We ran r2SCAN+rVV10 shifted to the HSE06 gap on C10H8N2 (P2_1/c, no. 14) and found that its n∞ is 1.80, its high-frequency dielectric constant ε∞ is 3.25, its 589 nm refractive index is 1.87, its Δn (long-wavelength limit) is 0.563, its birefringence Δn at 589 nm is 0.654 and its Abbe's number is 16.
When Fe3Zn5 (Cmmm) is calculated with r2SCAN meta-GGA, the D(EF) is 0.33 per eV per atom.
We ran r2SCAN+rVV10 on HgV2Te4 (C2/m, no. 12) and found that its ΔHf is -0.4 eV per atom.
We ran r2SCAN meta-GGA on Pd5Pt2In2 (C2/m, no. 12) and found that its computed band gap with SOC is 0.00 eV.
When Sr12Ga6Sn (Im-3, no. 204) is calculated with r2SCAN meta-GGA, the ΔHf is -0.4 eV per atom.
When RaCrS3 (P63/mmc) is calculated with r2SCAN meta-GGA, the main component Vzz of the EFG tensor at S is -6.92 ×10²¹ V/m², the (Vxx − Vyy)/Vzz at the S site is 0.22, the size of the S NMR quadrupolar coupling CQ is 11.6 MHz and the highest zero-field quadrupole resonance frequency of the S nuclei is 5.85 MHz.
We ran r2SCAN+rVV10 on AgCu2AsTe4 (I-42m) and found that its ΔHf is 0.0 eV per atom.
We ran r2SCAN meta-GGA on CuCd(AsO4)(OH) (Pnma, no. 62) and found that its ΔE to next VB (same spin) is 0.03 eV.